{"formula": "Ca2V3O8 (calcium vanadium oxide)", "sg": "C2/m", "case": "(100) slab, on: anion", "xc": "r2SCAN+U", "adsorption energy of H on an anion [eV]": -0.24}